| compound | space group | functional | result |
|---|---|---|---|
| CaNi$_3$ | R$\bar{3}$m | r2SCAN meta-GGA | mean atomic volume 14.2 A^3/atom |
| Al$_2$Se$_2$S | Cc | DD-r²SCANH with spin-orbit coupling | theoretical E$_g$ 4.41 eV |